{"compound": "interstitial N at the coincidence interface of Al3Sc(111) with N-terminated wurtzite AlN(000-1)", "system": "Γ = 1/1.16 atoms/nm², 4:13 interface supercell, twisted by 13.9°, AlN lattice strained 3.2% and 3.2%", "method": "RPBE", "remark": "not checked against measurements; an idealized interface, with no sites tried inside the AlN", "segregation energy of the most favorable segregation site, with respect to an interstitial site in bulk Al3Sc (negative for binding) [eV]": -1.42}
{"compound": "interstitial B at the Al3Sc(111)/O-terminated α-quartz SiO2(0001) interface", "system": "Γ = 1/0.87 atoms/nm², 3:4 interface supercell, twisted by 30°, SiO2 lattice strained 1.7% and 1.7%", "method": "RPBE", "remark": "not checked against measurements; an idealized interface, with no sites tried inside the SiO2; the partner has distorted; depends on the coverage, as the displaced atoms near their own image; may depend strongly on the coverage; a lower structure may exist", "segregation energy of the most favorable segregation site, with respect to an interstitial site in bulk Al3Sc (negative for binding) [eV]": -1.80}